Computed values

[BEEF-vdW] Hf7TiCo4Au4 [Cm, No. 8] (remark: doubtful: it includes the strain energy of another functional's geometry): ΔH_mix relative to Hf2CoAu (P21/m) and Ti2CoAu (P21/m) = 7.176 meV atom⁻¹